Simulation summary

HfSi₅C₅Sn (P3m1) by PET-OMat-S (machine-learned potential) => lowest Γ-point phonon frequency excluding acoustic modes (imaginary reported as negative) 62.97 1/cm